Computed values

PBE predicts that substitutional Pb on the In site (PbIn) (site 1 of 2) in In2GaAlN4 (I-4, No. 82) (1 of 8 replaced) has a unit-cell parameter a of 4.804 Å, a cell parameter along the c axis of 9.410 Å, a ⟨dNN⟩ (dopant site, 4-fold coordination) of 2.285 Å and a change in cell volume per atom of 1.577 %.
PBE+D3(BJ) predicts that a neutral vacancy on the Se sublattice (VSe) (site 3 of 3) in Nb2SSe3 (P3m1, No. 156) (24-site supercell) has an average outward movement of the atoms coordinating the defect site of 0.157 Å and a maximum host-atom displacement of 0.438 Å.
PBEsol predicts that InAlN2 (P3m1) has a unit-cell parameter a of 3.316 Å, a cell parameter along the c axis of 10.85 Å, a mass per unit volume of 5.460 g/cc, an average nearest-neighbor distance of 1.974 Å and a smallest interatomic separation of 1.877 Å.
PBEsol gives the (11-20) surface of BeZnS2 (R3m) (7.2 Å film) a theoretical energy gap of 3.04 eV.
PBE predicts that a (001)-oriented SiGe surface (Pmma, No. 51) (H-terminated 11.2 Å slab) has a VBM depth below vacuum of 4.82 eV.
rev-vdW-DF2 predicts that Ge2SSe (Pm) has a cell volume per atom of 22.3 Å³/atom.
GFN1-xTB (tight binding) gives substitutional Sc on the Ti site (ScTi) in a sheet of titanium diselenide (8.33% Sc substitution) an electronic density of states near the Fermi level (within about 0.4 eV) of 1.091 states/eV per atom.
PBE gives substitutional Bi on the W site (BiW) in a sheet of tungsten ditelluride (doped with 14.3% bismuth, biaxially strained in-plane by -0.75%) (remark: doubtful: the moment doesn't fit the electron count, so bands are partly filled on this k-mesh) a M_tot per cell of 0.555 μB and a largest local magnetic moment (spin contribution) of 0.029 μB.
PBEsol gives Ta3NbN4 (Pmm2, No. 25) an electronic density of states near the Fermi level (within about 0.4 eV) of 0.073 states/eV per atom.
r²SCAN predicts that neutral interstitial Cu (Cu_i) in cubic indium germanate (44-atom host supercell, chemical potentials taken from the elemental phases) has an energy of formation of 4.48 eV.
PBEsol gives NbW2CN2 (P-6m2, No. 187) (ε_biaxial = -2.4%, strain plane (0001) in the ordered-cell basis) an electronic density of states near the Fermi level (within about 0.4 eV) of 0.271 states/eV per atom.
rev-vdW-DF2 predicts that GeBi2S2Te2 (R3m, No. 160) (remark: doubtful: it includes the strain energy of another functional's geometry) has a heat of formation of -0.22 eV/atom.
PBEsol predicts that a (010)-oriented ZrGa2-type TiAl2 surface (12.1-Å-thick slab) has an average nearest-neighbor distance of 2.710 Å, a vertical distance between the film's topmost and bottommost nuclei of 10.28 Å and a smallest interatomic separation of 2.665 Å.
CHGNet 0.3.0 (machine-learned potential) predicts that a (110)-oriented cubic aluminum nitride surface (F-43m, No. 216) (6.2-Å-thick slab) has an E_surf of 1.66 J/m^2.
PBE gives a (010)-oriented Ga3InN4 surface (Cm, No. 8) (6.6-Å-thick slab) a VBM depth below vacuum of 5.63 eV.
PBE+D3(BJ) gives an isolated sheet of yttrium chloride (C2/m, No. 12) (1L) a theoretical direct band gap of 5.001 eV.
PET-OMAD-S (machine-learned potential) gives GaAl2P3 (I-4m2, No. 119) a heat of formation of -0.51 eV/atom.
Stillinger-Weber (force field) predicts that Cd2SSe (P3m1, No. 156) has a G_VRH of 35.97 GPa, a VRH Young's modulus of 89.22 GPa, a C11 of 107.1 GPa, a C12 of 34.42 GPa, a C13 of 30.06 GPa and a C33 of 111.5 GPa.
PBE predicts that the (010) surface of VMoH (Cm) (4.7 Å film) has an electronic density of states near the Fermi level (within about 0.2 eV) of 0.888 states/eV per atom.
PBE gives a (10-11)-oriented AgAl surface (R-3m, No. 166) (10.2-Å-thick slab) an E_surf of 0.79 J/m^2.
HSE06@PBE predicts that an isolated sheet of stannous sulfate (Pnma, No. 62) (2-layer-thick film) has a theoretical energy gap of 5.03 eV.
PBE gives a (001)-oriented W5Mo2 surface (C2/m, No. 12) (5.3-Å-thick slab) a work function φ of 3.79 eV.
PET-OMAD-S (machine-learned potential) gives a (11-20)-oriented MgZnO2 surface (P3m1, No. 156) (9.8-Å-thick slab) an E_surf of 1.25 J/m^2.
r²SCAN gives a (010)-oriented InGaAlP3 surface (Cm, No. 8) (3.9-Å-thick slab) an average nearest-neighbor distance of 2.321 Å, a vertical distance between the film's topmost and bottommost nuclei of 2.392 Å and a smallest interatomic separation of 2.278 Å.